At the level of a mean-field microkinetic model on optB88-vdW//rev-vdW-DF2 (worse than guessing on published processes), thermal ALD of Mo2N on Mo/N-terminated β-Mo2N(001) from MoH2Cp2, then (CH3)3CNH2 (doses: 10 Pa for 2 s then 100 Pa for 10 s, with 5 s purges) (remark: this model missed its lab check; the model lacks some of a nitride's states, so a lack of growth may be false; the precursor already loosens a ligand as it lands; the model has no sink for the precursor's carbon, so any that stays limits growth; no growth of Mo2N, with solid C favoured; that may be false, as this functional puts deposition too far uphill) shows a net Mo growth per cycle (400 °C) of 0.00 atoms/nm² and a net N growth per cycle (400 °C) of 0.00 atoms/nm². According to r2SCAN meta-GGA, an O atom (bonded to 3 In and 1 Zn; 2.42 Å from the defect) at an O vacancy with one H 4.4 Å away (charge -1; as H on metal; the missing O was bonded to 2 In and 2 Zn; the metals nearest to the vacant site are In at 1.8 Å, In at 2.0 Å, Zn at 2.2 Å, Zn at 3.2 Å and In at 3.5 Å) in In-Zn-O in the amorphous phase (In:Zn at. ratio 2:1) (remark: not checked against measurements; a learned potential made the glass; the structure isn't a minimum in HSE06; it may ionize in a larger cell; metals trap two of the electrons, and in HSE06 such forms are almost never as stable as charge +1; without the cell's charged background, about 0.2 eV higher per unit of positive charge; with the core hole its sign may differ) has an initial-state O 1s binding-energy shift (relative to its element's mean in the defect-free film) of 0.11 eV and an initial-state O 1s binding-energy shift (relative to the same atom without the defect) of 0.01 eV. According to HSE06 on r2SCAN geometries, a Zn atom (bonded to 4 O and 1 H; to 4 O without the defect; 1.80 Å from the defect) at two interstitial H from a split H2 (charge 0; as one H on metal and a hydroxyl; the metals nearest to either H are Zn at 1.7 Å, Zn at 1.8 Å, Zn at 2.2 Å, In at 2.6 Å and In at 2.8 Å) in amorphous InGaZnO_x (In/Ga/Zn molar ratio 2/1/3) (remark: such values missed their lab check; a learned potential made the glass) has a quadrupole coupling C_Q of ⁶⁷Zn of -5.0 MHz. According to r2SCAN-D4/SMD//B3LYP-D4, the aqueous cleavage of the Si-O bond of Si(NH2)2(OH)-OSiH3 (a cluster model of silicon oxynitride) by H2PO4⁻ (3 further explicit waters, etchant at 1 mol/L, associative path) (remark: this method missed its lab check; the change with temperature is unreliable; probably overstates the barrier, as another protonated group would leave first) has a log10 of the Eyring rate per bond in s⁻¹ (80 °C, 1 mol/L of etchant) of 3.8 and a log10 of the Eyring rate per bond in s⁻¹ (160 °C, 1 mol/L of etchant) of 5.6.